* AgAuI<sub>2</sub> (#12): DFT (r2SCAN) (remark: without LO-TO splitting) highest optical phonon frequency at Γ 200 1/cm
* TaNb<sub>5</sub>C<sub>3</sub> (#146): PET-MAD-S 1.6 (machine-learned potential) (remark: without LO-TO splitting) highest optical phonon frequency at Γ 627 1/cm
* Ag<sub>3</sub>NO<sub>3</sub>S (#161): DFT (r2SCAN) effective mass of electrons 0.64 m0
* fcc Ca (Fm-3m), +1.5% uniaxial strain along [111]: DFT (r2SCAN) ρ<sub>0λ</sub> within the basal plane 12.62 10⁻¹⁶ Ω m², c-axis resistivity–mean free path product 13.77 10⁻¹⁶ Ω m², strain energy E<sub>s</sub> 1.042 meV atom⁻¹, applied uniaxial stress (σ > 0 for tension) 0.548 GPa
* chalcopyrite-type CuPN<sub>2</sub>, uniaxial [001] strain of +0.8%: TM volume 10 Å^3/atom
* InAl<sub>3</sub>Ga<sub>3</sub>P<sub>4</sub>Sb<sub>3</sub> (#8), biaxial ε<sub>∥</sub> = +1.5%, (001) plane: DFT (PBEsol) lowest Γ-point phonon frequency excluding acoustic modes (imaginary reported as negative) 32.98 1/cm
* AgCaYF<sub>6</sub> (#143): hybrid DFT (HSE06) enthalpy of formation -3.5 eV per atom
* RbHS (#11): DFT (PBEsol) volume 25 Å^3/atom
* Sr<sub>2</sub>PdPtGe<sub>6</sub> (#38): OFR2 near-Fermi-level density of states (DOS, window half-width ≈ 0.4 eV) 0.328 states/eV per atom
* YHTeSe (#6): rev-vdW-DF2 enthalpy of formation -1.0 eV per atom
* Sr<sub>2</sub>In<sub>2</sub>O<sub>5</sub> (#12): DFT (r2SCAN) (remark: doubtful) reciprocal of the direction-averaged inverse hole effective mass 1.574 m0
* FeGa2S4 (P-42m), on the lattice of FeGa2Se4: DFT (PBEsol) (remark: without LO-TO splitting) highest optical phonon frequency at Γ 300 1/cm
* Y2AlInI8 (P-1): r²SCAN+rVV10 (remark: without LO-TO splitting) highest optical phonon frequency at Γ 183 1/cm
* Ga<sub>3</sub>Al<sub>2</sub>AsSb<sub>4</sub> (#160), -2.4% strain along [0001], no Poisson relaxation: rev-vdW-DF2 computed energy gap 0.0 eV
* K<sub>2</sub>AsOF<sub>5</sub> (#107): DFT (PBEsol) bulk elastic modulus 19 GPa
* RhCuTe<sub>4</sub> (#10), uniaxial [100] strain of +0.8%: MS-B86bl near-Fermi-level density of states (DOS, window half-width ≈ 0.2 eV) 0.325 states/eV per atom
* YTiN<sub>2</sub> (#166): r²SCAN+D3(BJ)-ATM enthalpy of formation -1.9 eV per atom
* BaSr<sub>2</sub>In<sub>3</sub>Sn<sub>3</sub>H<sub>3</sub> (#146): PBE0+SOC transverse elastic wave velocity in the polycrystal 2.222 km s⁻¹, Debye characteristic temperature from elastic data 248.8 K
* orthorhombic NiGe (Pnma), -0.8% biaxial strain in the (010) plane: DFT (r2SCAN) maximum first-shell bond length around germanium 2.479 angstrom, ε<sub>⊥</sub> (normal to the (010) plane) 0.941 %
* vacancy-ordered double perovskite Rb<sub>2</sub>TeBr<sub>6</sub>: PBEsol+SOC reciprocal of the direction-averaged inverse hole effective mass 1.760 m0
* CaLaNiCu (#38): DFT (PBEsol) transverse elastic wave velocity in the polycrystal 1.877 km s⁻¹, Debye characteristic temperature from elastic data 222.8 K
* W<sub>2</sub>B (#140): hybrid DFT (HSE06) near-Fermi-level density of states (DOS, window half-width ≈ 0.2 eV) 0.434 states/eV per atom
* HgAlPSe (#160): DFT (PBEsol) effective mass of electrons 0.06 m0
* Nb<sub>2</sub>O<sub>2</sub>I<sub>3</sub>Br (#1): rVV10 enthalpy of formation -1.7 eV per atom
* Na<sub>2</sub>PbCdCl<sub>6</sub> (#146): DFT (r2SCAN) volume 27 Å^3/atom
* Zr2AuCu (P4/mmm): DFT (r2SCAN) volume 19 Å^3/atom
* Cu<sub>2</sub>In<sub>4</sub>SbPTe<sub>4</sub> (#21): r²SCAN+SOC enthalpy of formation -0.3 eV per atom
* HfNbF<sub>6</sub> (#225): LAK (remark: doubtful: a missing or small moment may come from starting with too little spin, or none) near-Fermi-level density of states (DOS, window half-width ≈ 0.2 eV) 1.393 states/eV per atom
* L12 HfPt<sub>3</sub>, biaxial ε<sub>∥</sub> = -0.75%, (001) plane: DFT (PBEsol) computed energy gap 0.0 eV
* Ba2Er2O5 (C2/m): DFT (PBEsol) volume 17 Å^3/atom
* KLiO (#129): TPSS volume 14 Å^3/atom
* HfScAu<sub>8</sub>Zn<sub>2</sub> (#2): vdW-DF-cx near-Fermi-level density of states (DOS, window half-width ≈ 0.4 eV) 0.347 states/eV per atom